NdCoSi₃ in #107 by SevenNet-0 (machine-learned potential) -> ΔE_f -0.69 eV per atom
KSrBiI₆ in #149 by MACE-MPA-0 (machine-learned potential) -> ΔE_f -1.28 eV per atom